Computed values

formula & symmetry & system & method & remark & surface energy per unit area [J m-2] \\
\hline
YScRuAg & P4mm & (110) surface, 9.3 Å film & HSE12s+SOC & doubtful: it includes the strain energy of another functional's geometry & 1.4 \\
orthorhombic VTiO$_{4}$ & C222$_{1}$ & (110) surface, 9.2 Å film & WC & doubtful: it includes the strain energy of another functional's geometry & 0.9 \\
half-Heusler RuHfSb & - & (110) surface, 17.7 Å film & r2SCAN+SOC & - & 1.5 \\
monoclinic V$_{2}$Sc$_{2}$O$_{7}$ & C2/m & (010) surface, 8.9 Å film & r2SCAN+D3(BJ) & - & 1.6 \\
tetragonal Ni$_{2}$TbB$_{2}$C & I4/mmm & (100) surface, 7.0 Å film & HSE12 & doubtful: it includes the strain energy of another functional's geometry & 2.3 \\
tetragonal PtLaMg & P4/nmm & (100) surface, 10.5 Å film & GGA-PBEsol & - & 1.0 \\
tetragonal Zn$_{4}$Pt$_{2}$Sr & P4$_{2}$/mnm & (001) surface, 10.3 Å film & r²SCAN & - & 1.2 \\
orthorhombic Co$_{2}$TaB$_{4}$ & Immm & (001) surface, 12.4 Å film & GGA-PBEsol & - & 2.9 \\
CrCoPt2 & I4/mmm & (100) surface, 3.7 Å film & GGA-PBEsol & not the ground state & 2.6 \\
rhombohedral lutetium(III) telluride (Lu$_{2}$Te$_{3}$) & R-3 & (11-20) surface, 11.0 Å film & HSE & - & 0.5 \\
orthorhombic AgScSe$_{2}$ & P2$_{1}$2$_{1}$2$_{1}$ & (100) surface, 4.0 Å film & HSE & - & 0.2 \\
rhombohedral Ca$_{4}$N$_{2}$ClI & R-3m & (11-20) surface, 5.5 Å film & HSE & - & 0.9 \\
monoclinic Mo$_{3}$Ti$_{2}$Si$_{4}$ & P2$_{1}$/c & (010) surface, 13.2 Å film & HSE12s+SOC & doubtful: it includes the strain energy of another functional's geometry & 2.3 \\
tetragonal Pd$_{8}$Ti & I4/mmm & (001) surface, 7.7 Å film & MEAM (force field) & - & 2.0 \\
IrNi5Zn4 & P4/mmm & (110) surface, 5.6 Å film & HSE & doubtful: it includes the strain energy of another functional's geometry & 1.8 \\
WVO4 & P-421m & (100) surface, 9.4 Å film & HSE & doubtful: it includes the strain energy of another functional's geometry & 0.9 \\
monoclinic Ni$_{3}$Fe$_{2}$Mn & C2/m & (100) surface, 11.1 Å film & r²SCAN & - & 2.3 \\
monoclinic Pb$_{5}$STe$_{4}$ & C2/m & (010) surface, 9.0 Å film & r²SCAN & - & 0.3 \\
rhombohedral BiMg$_{5}$ & R32 & (10-10) surface, 8.0 Å film & MACE-MPA-0 (machine-learned potential) & - & 0.5 \\
Ti3Al & P63/mmc & (10-11) surface, 13.5 Å film & GGA-PBEsol & - & 2.3 \\
tetragonal CuNiLaSi$_{2}$ & P4/nmm & (100) surface, 8.2 Å film & HSE & doubtful: it includes the strain energy of another functional's geometry & 1.6 \\
rhombohedral Ir$_{3}$Ru & R-3m & (11-20) surface, 5.4 Å film & PET-OMat-S (machine-learned potential) & - & 2.9 \\
HfTa2Ge2 & P4/mbm & (100) surface, 13.9 Å film & GGA-PBEsol & - & 2.5 \\
tetragonal Co$_{5}$TaTi$_{4}$ & P4/mmm & (110) surface, 8.2 Å film & PET-OMat-S (machine-learned potential) & - & 1.8 \\
hexagonal Co$_{2}$Ir & P-6m2 & (11-20) surface, 3.9 Å film & HSE & not the ground state; doubtful: it includes the strain energy of another functional's geometry & 2.2 \\
orthorhombic magnesium silicide (Mg$_{2}$Si) & Pnma & (001) surface, 12.0 Å film & PET-OMAD-S (machine-learned potential) & - & 0.9 \\
tetragonal Cd$_{5}$OS$_{4}$ & I-4m2 & (100) surface, 4.1 Å film & HSE & doubtful: the cells may differ in a second way, such as a distortion that only some of them made, so their differences needn't come from the stated change & 0.3 \\
monoclinic AuScBaS$_{3}$ & P2$_{1}$/m & (010) surface, 3.9 Å film & r²SCAN & - & 0.4 \\
tetragonal BiSr$_{4}$Te$_{2}$Br & I4/mmm & (100) surface, 13.2 Å film & MACE-MPA-0+D3(BJ) (machine-learned potential) & - & 0.5 \\
SrI2 & Pbca & (010) surface, 7.6 Å film & HSE & - & 0.1 \\
tetragonal Ni$_{2}$Nb & I4/mmm & (001) surface, 11.7 Å film & HSEsol & doubtful: it includes the strain energy of another functional's geometry & 2.8 \\
orthorhombic AuNiLa$_{2}$Mg$_{4}$ & Amm2 & (110) surface, 9.7 Å film & MACE-MPA-0 (machine-learned potential) & - & 1.0 \\